First-principles data

[r2SCAN] Li3Tb2HoSe6 [C2/m]: electron effective mass for density of states calculations = 1.1 m₀, NC (300 K) = 3.1e+19 cm^-3, energy separation to the next conduction band = 0.56 eV, mh = 0.76 m₀, density-of-states mass md* for holes = 2.1 m₀, NV (300 K) = 7.7e+19 cm^-3
[r2SCAN+rVV10] Rb2Tb2PuS6 [C2/m]: electron effective mass for density of states calculations = 16 m₀, NC (300 K) = 1.6e+21 cm^-3, splitting between the lowest CB and the next like-spin CB = 0.18 eV, mh = 2.1 m₀, density-of-states mass md* for holes = 2.4 m₀, NV (300 K) = 9.3e+19 cm^-3
[r2SCAN] FrPbF3 [R3c]: electron effective mass for density of states calculations = 1.6 m₀, NC (300 K) = 5e+19 cm^-3, energy separation to the next conduction band = 0.00 eV, mh = 0.59 m₀, density-of-states mass md* for holes = 0.57 m₀, NV (300 K) = 1.1e+19 cm^-3
[r2SCAN] In2WO6 [P4_2/mnm]: electron effective mass for density of states calculations = 0.69 m₀, NC (300 K) = 1.4e+19 cm^-3, energy separation to the next conduction band = 1.27 eV, mh = 2.2 m₀, density-of-states mass md* for holes = 2.1 m₀, NV (300 K) = 7.5e+19 cm^-3
[r2SCAN] CaNb(PO4)2 [C2/m]: electron effective mass for density of states calculations = 5.1 m₀, NC (300 K) = 2.9e+20 cm^-3, splitting between the lowest CB and the next like-spin CB = 0.17 eV, mh = 15 m₀, density-of-states mass md* for holes = 13 m₀, NV (300 K) = 1.2e+21 cm^-3
[r2SCAN] Gd2HfO5 [C2/c]: electron effective mass for density of states calculations = 1.9 m₀, NC (300 K) = 6.6e+19 cm^-3, splitting between the lowest CB and the next like-spin CB = 0.12 eV, mh = 2.6 m₀, density-of-states mass md* for holes = 4.5 m₀, NV (300 K) = 2.4e+20 cm^-3
[r2SCAN+rVV10] C10H8ClMnN3O2 [P-1]: electron effective mass for density of states calculations = 4.0 m₀, NC (300 K) = 2e+20 cm^-3, splitting between the lowest CB and the next like-spin CB = 0.31 eV, density-of-states mass md* for holes = 18 m₀, NV (300 K) = 1.9e+21 cm^-3, ΔE to next VB (same spin) = 0.26 eV
[r2SCAN] Y12SnSi4S28 [P1]: electron effective mass for density of states calculations = 3.3 m₀, NC (300 K) = 1.5e+20 cm^-3, energy separation to the next conduction band = 0.37 eV, mh = 5.2 m₀, density-of-states mass md* for holes = 7.2 m₀, NV (300 K) = 4.9e+20 cm^-3
[r2SCAN] AgInZrS4 [Imma]: electron effective mass for density of states calculations = 0.43 m₀, NC (300 K) = 7.1e+18 cm^-3, energy separation to the next conduction band = 0.32 eV, mh = 0.92 m₀, density-of-states mass md* for holes = 1.4 m₀, NV (300 K) = 4.2e+19 cm^-3
[r2SCAN+U] SrFe(PO4)F2 [P2_1/c]: electron effective mass for density of states calculations = 26 m₀, NC (300 K) = 3.3e+21 cm^-3, splitting between the lowest CB and the next like-spin CB = 0.00 eV, mh = 5.2 m₀, density-of-states mass md* for holes = 4.8 m₀, NV (300 K) = 2.6e+20 cm^-3
[r2SCAN] Na2Al(CO3)(PO4) [P2_1/m]: electron effective mass for density of states calculations = 0.58 m₀, NC (300 K) = 1.1e+19 cm^-3, energy separation to the next conduction band = 1.01 eV, mh = 24 m₀, density-of-states mass md* for holes = 19 m₀, NV (300 K) = 2e+21 cm^-3
[r2SCAN+rVV10] AgCuSe [Cm]: electron effective mass for density of states calculations = 0.38 m₀, NC (300 K) = 5.9e+18 cm^-3, energy separation to the next conduction band = 1.00 eV, mh = 0.58 m₀, density-of-states mass md* for holes = 2.3 m₀, NV (300 K) = 8.7e+19 cm^-3
[r2SCAN] SrSnTeO6 [P312]: electron effective mass for density of states calculations = 0.45 m₀, NC (300 K) = 7.5e+18 cm^-3, energy separation to the next conduction band = 3.02 eV, mh = 6.6 m₀, density-of-states mass md* for holes = 10 m₀, NV (300 K) = 7.9e+20 cm^-3
[r2SCAN+rVV10] Fr3ICl2 [P-3m1]: electron effective mass for density of states calculations = 0.34 m₀, NC (300 K) = 5.1e+18 cm^-3, energy separation to the next conduction band = 1.42 eV, mh = 7.5 m₀, density-of-states mass md* for holes = 10 m₀, NV (300 K) = 8.4e+20 cm^-3
[r2SCAN+rVV10] C10H4N2S4 [P21/c]: electron effective mass for density of states calculations = 5.8 m₀, NC (300 K) = 3.5e+20 cm^-3, energy separation to the next conduction band = 0.00 eV, mh = 22 m₀, density-of-states mass md* for holes = 15 m₀, NV (300 K) = 1.5e+21 cm^-3
[r2SCAN+U] NpMo2O6 [P4_2/mnm]: electron effective mass for density of states calculations = 15 m₀, NC (300 K) = 1.5e+21 cm^-3, splitting between the lowest CB and the next like-spin CB = 0.00 eV, opposite-spin CB edge relative to the overall CB minimum = 0.58 eV, mh = 1.6 m₀, density-of-states mass md* for holes = 3.0 m₀